Calculations on SnBiBr [P3m1] (at 1 GPa) with DFT (PBEsol) yield a calculated bandgap energy of 0.0 eV.

With PBE0@PBE, we obtain for orthorhombic HfO$_{2}$ (hafnia) [Pca2$_{1}$] a calculated bandgap energy of 6.9 eV. As measured, HfO2 (phase not stated) has a band gap of 5.8 eV (approximate value).